Relaxed structures from a DFT study of the In vacancy at the P core of the 30° Shockley partial in InP (F-43m)

They can include metastable forms and reference structures, such as a clean host or a free molecule. Learned potentials proposed many of the starting structures, and made any amorphous part.

The defect in the dipole's cell (In287P288, charge -2, net moment 1 μB), relaxed in r2SCAN:
575
Lattice="22.3452 -20.4671 0.9988 21.172 20.4671 -0.9253 0 0 16.707" pbc="T T T"
P 13.006 9.791 -0.404
In 27.546 7.215 -0.256
P 27.512 9.768 -0.256
In 15.433 10.631 -0.273
In 29.905 10.646 -0.342
P 17.888 6.386 -0.227
P 25.139 6.368 -0.195
In 20.306 7.224 -0.192
P 20.284 9.78 -0.205
In 22.698 10.628 -0.2
P 15.472 13.194 -0.246
P 22.705 13.182 -0.157
In 17.898 14.044 -0.167
In 25.115 14.037 -0.19
In 25.21 3.814 -0.136
P 17.979 16.601 -0.071
P 25.15 16.584 -0.103
In 15.802 0.442 0.036
In 22.923 0.41 0.021
In 20.41 17.47 -0.045
P 13.459 -0.46 0.139
In 27.991 -2.982 0.234
In 13.504 -3.014 0.27
P 30.528 -7.228 0.392
P 32.977 -3.739 0.369
In 11.161 -6.546 0.474
In 32.949 -6.321 0.485
P 11.192 -4.037 0.474
P 8.728 -7.286 0.62
In 6.381 -3.016 0.717
In 35.421 -2.926 0.852
P 6.657 -0.51 0.899
P 42.986 -0.442 1.119
In 4.3 0.416 1.11
In 40.594 0.424 1.177
P 35.627 -0.394 1.285
P 4.489 2.975 1.29
P 9.704 -0.573 1.385
In 6.991 3.694 1.505
In 35.932 3.884 1.521
P 6.949 6.313 1.457
P 35.972 6.436 1.557
In 9.354 7.199 1.632
P 33.525 3.124 1.69
In 31.145 7.285 1.702
P 31.128 9.828 1.728
In 11.793 10.674 1.666
P 11.837 2.947 1.75
In 14.247 3.812 1.849
P 14.235 6.379 1.765
P 28.761 6.381 1.827
P 16.653 9.784 1.825
In 26.311 10.627 1.84
In 28.823 3.822 1.888
P 21.519 6.373 1.904
In 16.654 7.222 1.851
In 23.93 7.22 1.894
P 23.902 9.774 1.885
In 19.072 10.632 1.883
P 19.098 13.19 1.924
P 26.308 13.175 1.882
In 21.515 14.048 1.942
P 31.263 -0.454 1.976
P 19.169 2.974 1.953
P 26.422 2.966 1.956
In 21.581 3.817 1.968
P 21.585 16.602 2.037
In 24.006 17.476 2.02
P 24.164 -0.445 2.106
In 12.006 0.4 2.072
In 19.316 0.424 2.128
In 26.566 0.411 2.069
P 16.916 -0.425 2.176
P 19.549 -17.482 2.305
In 21.967 -16.63 2.266
P 22.02 -14.067 2.344
In 21.99 -6.397 2.338
P 21.919 -3.84 2.257
In 17.071 -2.978 2.286
In 24.333 -2.996 2.268
In 33.512 0.657 2.332
In 17.205 -13.194 2.399
In 24.445 -13.229 2.362
P 24.452 -10.662 2.379
P 17.201 -10.639 2.421
In 19.611 -9.796 2.376
In 26.874 -9.817 2.425
P 26.856 -7.252 2.386
P 19.578 -7.239 2.351
In 14.735 -6.39 2.433
P 14.678 -3.836 2.384
P 29.23 -3.838 2.355
In 9.864 -2.979 2.39
In 31.652 -2.952 2.394
In 29.278 -6.398 2.461
P 31.729 -10.683 2.563
In 12.369 -9.81 2.56
P 12.344 -7.264 2.595
P 34.166 -7.214 2.6
In 7.528 -6.405 2.719
In 36.601 -6.396 2.829
P 7.519 -3.878 2.808
P 36.666 -3.836 2.922
In 39.117 -3.006 3.022
P 3.029 -0.442 3.141
P 39.381 -0.457 3.243
In 0.647 0.43 3.166
In 36.991 0.373 3.354
P 8.158 2.685 3.534
P 37.108 2.958 3.572
P 10.596 6.34 3.736
In 34.775 7.269 3.662
In 10.443 3.745 3.758
In 32.381 3.983 3.805
P 32.346 6.511 3.793
In 12.996 7.225 3.834
P 13.013 9.802 3.774
In 29.923 10.662 3.828
In 27.554 7.234 3.917
P 27.523 9.786 3.919
In 15.434 10.645 3.903
P 15.462 13.209 3.931
P 15.5 2.974 3.967
P 30.035 2.965 3.963
In 17.925 3.81 4.024
In 25.21 3.819 4.037
P 17.879 6.37 3.951
P 25.148 6.374 3.979
In 20.297 7.218 3.986
P 20.285 9.776 3.972
In 22.699 10.633 3.976
P 22.719 13.189 4.019
In 17.888 14.048 4.013
In 25.13 14.064 3.982
In 30.12 0.385 4.104
P 22.806 2.967 4.062
P 17.955 16.604 4.118
P 25.206 16.611 4.077
In 20.382 17.47 4.13
P 27.727 -0.453 4.195
P 20.564 -0.44 4.198
In 15.573 0.424 4.2
In 22.959 0.415 4.184
P 23.162 -17.477 4.349
In 20.703 -2.992 4.338
P 13.122 -0.42 4.293
In 25.608 -16.652 4.375
In 18.331 -16.632 4.4
P 25.652 -14.076 4.448
In 20.81 -13.216 4.435
P 23.206 -7.248 4.434
In 18.368 -6.393 4.441
P 18.301 -3.84 4.364
P 25.559 -3.849 4.375
In 13.415 -2.964 4.44
In 27.979 -2.996 4.418
P 18.396 -14.067 4.474
In 28.085 -13.23 4.51
P 20.816 -10.653 4.462
P 28.097 -10.655 4.523
In 15.998 -9.795 4.519
In 23.234 -9.809 4.461
P 15.965 -7.244 4.502
In 25.627 -6.407 4.463
P 32.992 -3.726 4.543
P 13.6 -10.655 4.612
In 30.521 -9.797 4.632
P 30.534 -7.219 4.569
In 11.088 -6.316 4.639
P 10.996 -3.729 4.609
In 32.954 -6.311 4.66
P 8.725 -7.26 4.789
P 6.778 -0.319 4.832
In 6.411 -2.826 4.929
In 35.462 -2.968 5.022
In 33.597 0.65 5.13
In 4.386 0.399 5.2
P 42.905 -0.438 5.292
In 40.517 0.427 5.374
In 6.959 3.832 5.433
P 35.845 -0.469 5.487
P 4.486 2.984 5.455
P 6.934 6.403 5.621
In 35.959 3.892 5.677
P 35.982 6.441 5.736
In 9.362 7.217 5.786
In 11.795 10.681 5.84
P 11.819 2.907 5.909
P 33.569 3.101 5.861
P 14.226 6.364 5.945
In 31.14 7.295 5.9
P 31.127 9.836 5.907
In 14.236 3.794 6.032
In 28.812 3.828 6.03
P 28.756 6.386 5.999
In 16.647 7.215 6.027
P 16.649 9.779 5.998
In 26.31 10.623 6.016
P 19.176 2.973 6.122
P 26.414 2.967 6.129
In 21.588 3.816 6.141
P 21.521 6.371 6.078
In 23.933 7.218 6.066
P 23.902 9.772 6.06
In 19.069 10.627 6.057
P 19.097 13.185 6.095
P 26.299 13.171 6.06
In 21.513 14.048 6.109
P 16.925 -0.432 6.244
P 31.468 -0.382 6.18
P 21.575 16.603 6.203
In 23.989 17.488 6.157
P 24.139 -0.448 6.296
In 19.324 0.42 6.251
In 26.53 0.412 6.269
In 21.945 -16.624 6.436
P 21.916 -3.842 6.44
In 17.07 -2.983 6.432
In 24.329 -2.999 6.448
P 19.526 -17.48 6.48
P 22.013 -14.061 6.519
In 24.437 -13.215 6.526
P 19.577 -7.239 6.533
In 21.99 -6.398 6.517
P 14.679 -3.849 6.492
P 29.257 -3.814 6.53
In 12.044 0.414 6.518
In 17.214 -13.191 6.574
P 17.204 -10.636 6.603
P 24.451 -10.649 6.553
In 19.614 -9.796 6.554
In 26.876 -9.805 6.601
P 26.866 -7.239 6.563
In 14.74 -6.402 6.584
In 29.29 -6.378 6.637
In 31.682 -2.907 6.57
P 31.731 -10.669 6.743
In 12.369 -9.813 6.687
P 12.343 -7.265 6.662
P 34.164 -7.209 6.778
In 7.52 -6.425 6.889
In 9.904 -3.076 6.866
In 36.599 -6.397 7.02
P 7.509 -3.89 6.97
P 36.653 -3.839 7.131
In 7.589 0.413 7.123
In 39.095 -2.99 7.211
P 2.99 -0.422 7.216
In 0.614 0.438 7.298
P 39.322 -0.438 7.466
In 36.931 0.453 7.608
P 8.073 2.94 7.607
P 9.882 -0.611 7.706
P 37.107 3.009 7.763
In 34.765 7.278 7.834
In 10.526 3.723 7.933
P 10.569 6.317 7.907
P 13.004 9.791 7.949
In 32.368 3.896 7.954
P 32.356 6.449 7.958
In 12.982 7.212 8.008
In 29.906 10.646 8.005
P 15.545 2.979 8.136
P 29.999 2.997 8.128
P 17.891 6.387 8.126
In 27.547 7.215 8.097
P 20.284 9.781 8.148
P 27.513 9.769 8.096
In 15.431 10.63 8.079
P 15.468 13.194 8.108
In 30.174 0.449 8.21
P 22.803 2.963 8.241
In 17.953 3.834 8.195
In 25.21 3.814 8.216
P 25.14 6.369 8.157
In 20.308 7.226 8.162
In 22.698 10.63 8.152
P 22.701 13.184 8.194
In 17.893 14.044 8.186
In 25.109 14.043 8.155
P 25.132 16.592 8.241
P 27.778 -0.436 8.342
P 17.967 16.601 8.284
In 20.393 17.472 8.305
P 13.494 -0.476 8.44
P 20.516 -0.435 8.376
In 15.83 0.441 8.363
In 22.922 0.409 8.369
P 23.148 -17.471 8.518
In 25.586 -16.622 8.505
P 18.279 -3.832 8.535
In 20.686 -2.987 8.512
In 18.341 -16.62 8.585
P 25.636 -14.057 8.621
In 20.812 -13.21 8.614
P 20.821 -10.648 8.64
In 23.238 -9.805 8.64
P 23.213 -7.244 8.611
In 18.355 -6.39 8.616
In 25.632 -6.399 8.639
P 25.57 -3.84 8.551
In 13.529 -3.028 8.613
In 27.991 -2.981 8.588
P 18.399 -14.058 8.654
In 28.065 -13.215 8.69
P 28.091 -10.644 8.707
In 15.985 -9.795 8.695
P 15.948 -7.238 8.676
P 30.529 -7.219 8.749
P 32.979 -3.735 8.724
P 13.575 -10.633 8.781
In 30.518 -9.796 8.81
In 11.168 -6.561 8.81
In 32.951 -6.316 8.839
P 11.211 -4.049 8.793
P 8.731 -7.284 8.956
In 6.352 -2.994 9.075
In 35.424 -2.924 9.207
P 6.393 -0.438 9.212
In 4.062 0.457 9.369
P 42.957 -0.438 9.473
In 40.571 0.425 9.535
P 35.636 -0.392 9.644
P 4.409 2.998 9.623
In 6.869 3.821 9.669
P 6.92 6.387 9.795
P 9.961 -0.637 9.947
In 35.934 3.885 9.875
P 35.973 6.437 9.91
P 33.527 3.123 10.044
In 9.358 7.2 9.97
In 11.793 10.673 10.018
P 11.884 2.925 10.067
P 14.239 6.383 10.115
In 31.146 7.279 10.051
P 31.131 9.822 10.073
In 14.289 3.822 10.194
In 28.822 3.82 10.241
P 28.761 6.379 10.179
In 16.66 7.226 10.204
In 23.933 7.221 10.246
P 16.652 9.786 10.178
P 23.903 9.776 10.237
In 19.072 10.633 10.235
In 26.312 10.626 10.191
P 26.306 13.178 10.228
P 31.267 -0.452 10.331
P 19.176 2.975 10.303
P 26.421 2.965 10.309
In 21.587 3.819 10.32
P 21.521 6.374 10.257
P 19.094 13.191 10.277
In 21.511 14.046 10.293
In 26.563 0.411 10.422
P 21.57 16.602 10.389
In 23.986 17.469 10.358
P 16.935 -0.428 10.512
P 24.16 -0.445 10.458
In 12.229 0.409 10.451
In 19.332 0.424 10.474
In 21.948 -16.621 10.615
P 21.916 -3.839 10.609
In 17.09 -2.982 10.632
In 24.331 -2.997 10.621
P 19.535 -17.48 10.66
P 22.01 -14.06 10.7
In 24.43 -13.215 10.711
P 24.446 -10.651 10.736
In 19.611 -9.796 10.73
P 19.576 -7.238 10.704
P 26.853 -7.243 10.745
In 21.99 -6.397 10.691
P 14.701 -3.852 10.724
P 29.229 -3.835 10.711
In 31.652 -2.95 10.749
In 33.517 0.656 10.688
In 17.207 -13.194 10.753
P 17.2 -10.638 10.775
In 26.867 -9.805 10.785
In 14.748 -6.406 10.78
In 29.277 -6.394 10.817
In 9.953 -3.105 10.78
P 31.727 -10.684 10.919
In 12.376 -9.83 10.903
P 12.359 -7.285 10.926
P 34.165 -7.215 10.955
In 7.535 -6.436 11.057
P 7.556 -3.892 11.113
In 7.819 0.435 11.127
In 36.601 -6.397 11.184
P 36.665 -3.836 11.279
In 39.116 -3.005 11.381
P 2.972 -0.442 11.482
In 0.592 0.433 11.533
P 39.388 -0.457 11.616
In 36.996 0.374 11.719
P 8.134 2.928 11.757
P 37.107 2.96 11.93
In 34.776 7.268 12.016
In 10.59 3.717 12.104
P 10.582 6.309 12.083
P 32.345 6.511 12.147
P 13.006 9.789 12.127
In 32.381 3.983 12.159
In 12.995 7.211 12.187
In 29.926 10.644 12.175
P 15.521 2.972 12.32
P 30.034 2.965 12.317
P 17.884 6.375 12.304
P 25.147 6.373 12.332
In 20.302 7.221 12.34
In 27.553 7.23 12.269
P 20.286 9.779 12.324
P 27.522 9.783 12.27
In 15.43 10.638 12.257
In 22.701 10.633 12.33
P 15.46 13.203 12.286
In 25.13 14.051 12.334
P 22.806 2.967 12.417
In 17.943 3.816 12.377
In 25.209 3.817 12.391
P 22.718 13.19 12.369
In 17.888 14.045 12.369
P 25.196 16.608 12.416
P 27.725 -0.452 12.548
In 22.958 0.414 12.539
In 30.119 0.385 12.457
P 17.958 16.603 12.475
In 20.385 17.47 12.493
P 20.562 -0.438 12.556
In 15.655 0.424 12.566
P 23.139 -17.475 12.703
In 25.568 -16.621 12.717
P 18.303 -3.838 12.722
P 25.555 -3.848 12.731
In 20.705 -2.991 12.693
P 13.23 -0.446 12.666
In 18.331 -16.631 12.761
P 18.394 -14.065 12.832
P 25.634 -14.059 12.806
In 20.807 -13.215 12.797
P 20.813 -10.651 12.82
In 23.231 -9.808 12.822
P 23.203 -7.247 12.791
In 18.368 -6.393 12.796
In 25.624 -6.406 12.823
In 13.473 -2.996 12.796
In 27.976 -2.995 12.773
In 28.063 -13.219 12.878
P 28.092 -10.65 12.883
In 15.998 -9.797 12.875
P 15.966 -7.245 12.86
P 30.532 -7.222 12.924
P 32.992 -3.727 12.898
P 13.599 -10.656 12.968
In 30.52 -9.799 12.988
In 11.119 -6.388 12.989
In 32.953 -6.313 13.014
P 11.07 -3.811 12.968
P 8.735 -7.278 13.13
In 6.442 -2.999 13.248
P 6.728 -0.444 13.304
In 35.462 -2.969 13.378
In 4.303 0.417 13.513
In 33.596 0.65 13.489
P 42.929 -0.441 13.69
P 35.844 -0.47 13.846
In 40.532 0.424 13.75
P 4.46 2.975 13.788
In 6.905 3.802 13.867
In 35.958 3.894 14.035
P 6.938 6.372 13.96
P 35.979 6.443 14.094
In 9.368 7.199 14.149
P 33.568 3.103 14.217
In 11.793 10.673 14.196
P 11.843 2.89 14.276
P 14.227 6.364 14.299
In 31.139 7.295 14.254
P 31.125 9.836 14.263
In 14.262 3.796 14.385
In 28.811 3.827 14.383
P 21.521 6.371 14.432
P 28.755 6.386 14.353
In 16.65 7.217 14.38
In 23.932 7.215 14.42
P 16.65 9.78 14.352
P 23.899 9.769 14.414
In 19.072 10.629 14.411
In 26.308 10.614 14.369
P 19.103 13.188 14.449
P 26.296 13.161 14.413
P 31.466 -0.383 14.533
P 19.177 2.973 14.482
P 26.413 2.967 14.484
In 21.588 3.816 14.497
In 21.521 14.05 14.466
In 24.018 17.485 14.527
P 16.937 -0.432 14.635
In 19.334 0.422 14.62
In 26.529 0.412 14.623
P 21.598 16.607 14.556
P 24.137 -0.447 14.653
P 19.531 -17.481 14.84
In 21.95 -16.627 14.807
P 21.914 -3.84 14.798
In 17.08 -2.984 14.798
In 24.327 -2.998 14.804
In 12.11 0.387 14.846
P 22.012 -14.065 14.88
In 17.211 -13.189 14.932
In 24.435 -13.219 14.902
P 24.451 -10.654 14.913
In 19.611 -9.794 14.912
P 19.574 -7.237 14.891
P 26.865 -7.246 14.921
In 14.744 -6.405 14.947
In 21.987 -6.397 14.875
P 14.691 -3.851 14.874
P 29.255 -3.816 14.883
In 31.68 -2.908 14.924
P 17.2 -10.634 14.962
In 26.877 -9.814 14.97
P 12.349 -7.276 15.041
In 29.288 -6.381 14.992
P 31.729 -10.686 15.093
In 12.371 -9.822 15.051
P 34.163 -7.216 15.132
In 7.53 -6.475 15.242
In 9.935 -3.162 15.181
P 7.535 -3.945 15.319
In 36.598 -6.401 15.374
P 36.654 -3.843 15.485
In 7.719 0.434 15.518
In 39.098 -2.993 15.569
P 3.117 -0.431 15.632
In 0.702 0.422 15.682
P 39.324 -0.441 15.828
P 9.964 -0.695 15.886
In 36.933 0.453 15.965
P 8.095 2.946 15.978
P 37.109 3.009 16.118
In 34.762 7.282 16.194
In 10.553 3.726 16.307
In 32.366 3.9 16.308
P 10.572 6.319 16.266
P 32.353 6.453 16.314
In 12.985 7.213 16.367
P 15.533 2.98 16.502
P 29.997 2.998 16.482
In 30.173 0.45 16.563
P 22.803 2.964 16.598
In 17.944 3.832 16.552
P 20.517 -0.434 16.743
P 27.777 -0.437 16.695
P 23.178 -17.482 16.876
In 25.621 -16.652 16.91
In 18.344 -16.621 16.944
P 18.278 -3.831 16.903
P 25.57 -3.841 16.904
In 20.685 -2.986 16.872
P 18.399 -14.059 17.01
P 25.654 -14.082 16.979
In 20.812 -13.212 16.974
P 20.82 -10.65 16.995
In 23.237 -9.807 16.998
P 15.945 -7.234 17.043
P 23.213 -7.246 16.965
In 18.352 -6.388 16.976
In 25.632 -6.4 16.994
In 28.093 -13.265 17.075
P 28.099 -10.682 17.061
P 13.571 -10.629 17.148
In 15.981 -9.791 17.054
In 30.517 -9.807 17.164
